DFT results

| Crystal | Symmetry | Case | Theory | Remark | Vacuum work function [eV] | lab value |
|---|---|---|---|---|---|---|
| (110)-oriented Mg4Sc3Ag surface | P4/mmm, no. 123 | 4.9 Å film | LDA | - | 3.2 | - |
| (110)-oriented TiRu2Ni3Al4 surface | P4mm, no. 99 | 4.2 Å film | PBEsol | - | 4.7 | - |
| (110)-oriented rocksalt gallium(III) nitride surface | - | 10.5 Å film | optB88-vdW | - | 4.9 | GaN (P63mc): work function 4.1 eV |
| (10-10)-oriented ScAgSn surface | P63mc, no. 186 | 11.8 Å film | r²SCAN | - | 4.5 | - |
| ScInAl | - | (11-20) surface slab, about 14 Å thick, with Cd for the outermost Al | PBEsol | - | 4.4 | - |
| (010)-oriented La3Mn2N5 surface | Immm, no. 71 | 3.7 Å film | PBEsol | not the ground state | 2.8 | - |
| (100)-oriented Ba2Mg6In surface | C2/m, no. 12 | 5.3 Å film | r2SCAN+D3(BJ) | - | 2.8 | - |
| (11-20)-oriented Nb3WC4 surface | R-3m, no. 166 | 7.8 Å film | PBEsol | - | 4.1 | - |